Calculated properties

formula  space group  system  functional  remark  result  lab value
rhombohedral Mo₃Ta₂  No. 166  on the lattice of V2Mo3  PET-OMat-S (machine-learned potential)  -  lowest Γ-point phonon frequency excluding acoustic modes (imaginary reported as negative) 179.2 cm⁻¹  -
tetragonal NiFeTiSi₂  No. 119  -  r²SCAN+rVV10  -  DOS near EF (about ±0.2 eV) 0.572 states/eV per atom  -
rhombohedral GaAgTe₂  No. 160  -  r²SCAN+SOC  -  formation energy -0.23 eV/atom  GaAgTe2 (I-42d): formation enthalpy -119.6 kJ/mol (298 K, EMF)
BaIrGe3  I4mm  -  MS2  -  DOS near EF (about ±0.2 eV) 0.353 states/eV per atom  -
LaScTa2O8  C2  -1% biaxial strain in the (100) plane  GW (G0W0 from HSE06)  -  computed lowest direct band-gap energy E_dir 6.045 eV  -
tetragonal CoNb₅  No. 123  -  HSE06  -  cell volume per atom 16.5 Å3/atom  -
tetragonal Ti₄C₅  No. 87  on the lattice of Ti4O5  GFN1-xTB (tight binding)  without LO-TO splitting  maximum zone-center phonon frequency (no LO-TO splitting) 591 cm⁻¹  -
tetragonal Al₂Ga₂InP₅  No. 119  -  PET-MAD-S 1.6 (machine-learned potential)  -  formation energy -0.56 eV/atom  -
cubic Cu₄HfLi  No. 216  -  BEEF-vdW  -  DOS near EF (about ±0.2 eV) 0.575 states/eV per atom  -
tetragonal Ga₂Ag₂La  No. 139  -  PBEsol  -  DOS near EF (about ±0.2 eV) 0.562 states/eV per atom  -
hexagonal Sc₆Se₅S  No. 189  -  WC  doubtful: it includes the strain energy of another functional's geometry  ScS–ScSe mixing energy (P63/mmc endmembers as reference) 5.435 meV/atom  -
orthorhombic Al₄AsSb₃  No. 38  -  LAK  doubtful: it includes the strain energy of another functional's geometry  formation energy -0.29 eV/atom  -